Calculations on TaW (space group Cmmm) (-3% uniaxial strain along [010]) with MACE-MPA-0 (machine-learned potential) (remark: without LO-TO splitting) yield an ω_max(Γ) of 184 cm-1.
With B3LYP, we obtain for CCa3Te (space group No. 221) a calculated electronic band gap of 0.5 eV.
Calculations on MgCdCo4O8 (space group F-43m) (+0.75% biaxial strain in the (110) plane) with CHGNet 0.3.0 (machine-learned potential) yield a V/N of 11 Å³ per atom.
Calculations on SiSn (space group No. 166) (+1% (11-20) biaxial strain) with GFN1-xTB (tight binding) yield a lowest zone-center optical phonon frequency (negative if imaginary) of 39.18 cm-1.
Calculations on Zr3Ti3Hg2 (space group R32) with vdW-DF-C09 yield a lowest zone-center optical phonon frequency (negative if imaginary) of 90.31 cm-1.
Calculations on CaF6Sr2 (space group No. 71) with r²SCAN (remark: doubtful) yield a hole effective mass mh* harmonically averaged over directions of 2.472 m0.
With MACE-MPA-0 (machine-learned potential), we obtain for In2GaAlS6 (space group P-6m2) a lowest zone-center optical phonon frequency (negative if imaginary) of -83.56 cm-1.
Calculations on Cu2S6TeV3 (space group No. 189) with PET-MAD-S 1.6 (machine-learned potential) yield a V/N of 17 Å³ per atom.
With GGA-PBE, we obtain for a nanosheet of NbReS6W (uniaxially strained in-plane by +1%, normal to a shortest lattice vector) an energy difference ΔE with respect to the unstrained lattice of 1.089 meV atom⁻¹ and a σ2D (uniaxial, tensile positive) of 1.198 N/m.
Calculations on N3NbTa2 (space group No. 155) with DFT-LDA (remark: without LO-TO splitting) yield an ω_max(Γ) of 592 cm-1.
Calculations on GaInPSb (space group No. 160) (-1.5% (0001) biaxial strain) with GGA-PBEsol yield a perpendicular strain ε⊥ along the (0001) normal of 0.786 %.
With MEAM (force field), we obtain for Co5Fe3 (space group No. 25) a lowest zone-center optical phonon frequency (negative if imaginary) of 94.13 cm-1.
Calculations on HfS4Zr (space group No. 156) with PET-OMat-S+D3(BJ) (machine-learned potential) yield a V/N of 22 Å³ per atom.
Calculations on OPbS (space group No. 129) with DFT-LDA yield a lowest zone-center optical phonon frequency (negative if imaginary) of -154.6 cm-1.
Calculations on AlCd2NbS6 (space group No. 146) (-0.75% (11-20) biaxial strain) with GGA-PBE yield a V/N of 21 Å³ per atom.
Calculations on Al4GaN6Sc (space group No. 8) with GGA-PBEsol yield a unit-cell parameter a of 11.57 Å, a lattice parameter b of 3.184 Å, a unit cell dimension c of 7.500 Å, a density of 3.791 g/cm3, a nearest-neighbor distance averaged over all atoms of 1.909 Å and an interaxial angle β in the conventional cell of 103.5 deg.